| compound | space group | theory | relative shrinkage in the random-phase approximation (RPA) [%] |
|---|---|---|---|
| Tl2SnCl6 | Fm-3m | derived from r²SCAN and from the RPA on the volume (on r²SCAN's orbitals) | 3.6 |
| vacancy-ordered double perovskite cesium hexachlorostannate(IV) | - | derived from r²SCAN and from the RPA on the volume (on r²SCAN's orbitals) | 5.1 |
| CsAgI2 | I4/mcm | derived from r²SCAN and from the RPA on the volume (on r²SCAN's orbitals) | 4.7 |
| Cs2PtI4Cl2 | P42/mnm | derived from r²SCAN and from the RPA on the volume (on r²SCAN's orbitals) | 5.6 |
| AgCuHgSiS4 | I-4 | derived from r²SCAN and from the RPA on the volume (on r²SCAN's orbitals) | 0.0 |